DFT results

According to r2SCAN+rVV10, a gain peak (mostly the O-H stretch of OH bonded to Hf; the higher in wavenumber of 2 such) in the infrared difference spectrum (after less before, reacting groups only, field normal to the surface, 20 cm-1 line width) of the step O-HfCl2(OH)* + H2O → O-HfCl(OH)2* + HCl (earlier: HfCl4 binds at O-H and loses Cl as HCl, then H2O replaces the grafted group's Cl with OH, releasing HCl) on low-cristobalite SiO₂(101) (single-silanol coverage: 4.9 nm⁻²) (in-plane cell area of 1.6 nm²) (remark: such values missed their lab check in r2SCAN+rVV10; the product may have lower forms) has a harmonic vibrational wavenumber ν̃ of 3939 cm^-1.
At the r2SCAN+rVV10 level, the band of the N-H stretch of NH bonded to C and two Co (one mode per cell) at the reacting site after the step aniline → NHPh* + H* (aniline dissociates at a bond to H) on clean Co(0001) (in-plane cell area of 0.8 nm²) (remark: such values missed their lab check in r2SCAN+rVV10; the product may have lower forms) shows a harmonic vibrational wavenumber ν̃ of 3358 cm^-1, an anharmonicity-corrected wavenumber (Morse model) of 3184 cm^-1 and a harmonic frequency with H replaced by D of 2454 cm^-1.
At the rev-vdW-DF2 level, the band of the symmetric Al-O stretch of OH bonded to two Al and Ru (mixed with the Al-O stretch of O bonded to two Al and Ru; one mode per cell) at the reacting site after the step O-H* + RuCp2 → O-Ru(C5H5)* + CpH on hydroxylated α-Al₂O₃(0001) surface with 15.3 bridging OH groups per nm² (in-plane cell area of 1.4 nm²) (remark: such values missed their lab check in r2SCAN+rVV10; the product may have lower forms; less sure, as it couples to atoms that were held) shows a harmonic vibrational wavenumber ν̃ of 630 cm^-1.
According to r2SCAN+rVV10, a gain peak (mostly the antisymmetric deformation of CH3 bonded to Si) in the infrared difference spectrum (after less before, reacting groups only, field normal to the surface, 20 cm-1 line width) of the step SiMe3Cl → SiMe3* + Cl* on pristine m-HfO₂(1̄11) surface (in-plane cell area of 1.3 nm²) (remark: such values missed their lab check in r2SCAN+rVV10; the product may have lower forms) has a harmonic vibrational wavenumber ν̃ of 1463 cm^-1.
According to r2SCAN+rVV10, the band of the bend of SiH bonded to B, C and two Si (the higher in wavenumber of 2 such; one mode per cell) at the reacting site after the step BH3(g) → BH2* + H* (at the two atoms of one dimer (bare Si and bare C)) on clean Si(001)-2×1 (2.4 nm² cell) (remark: the product may have lower forms) has a harmonic vibrational wavenumber ν̃ of 672 cm^-1.
According to r2SCAN+rVV10, the band of the twist of NH2 bonded to two Ru (2 modes per cell) at the reacting site after the step N2H4 → NH2* + NH2* (N2H4 dissociates at its N-N bond) on clean Ru(0001) (in-plane cell area of 1.0 nm²) (remark: such values missed their lab check in r2SCAN+rVV10; the product may have lower forms) has a harmonic band position averaged over modes with intensities as weights of 625 cm^-1 and a harmonic frequency with H replaced by D of 445 cm^-1.
According to RPBE at r2SCAN's lattice, the complex formed by a gallium atom occupying a silicon lattice site and the oxygen interstitial in 4H-SiC (4H polytype, charge 0, Cs symmetry, local vibrational mode: the 2nd highest of 2, mostly of atoms other than the defect's O) has an ω_harm of 1000 cm^-1.
At the r2SCAN meta-GGA level, Al on Y's site next to N on O's site in cubic Y2O3 (Ia-3) (charge +4, C1 symmetry, local vibrational mode: the 4th highest of 6, mainly a stretch of O-Al) (remark: its lab check passed, but had no case like this) shows an ω_harm of 737 cm^-1 and a harmonic wavenumber after ¹⁶O → ¹⁸O isotopic substitution of one oxygen atom 1.75 Å from the defect's aluminum of 710 cm^-1.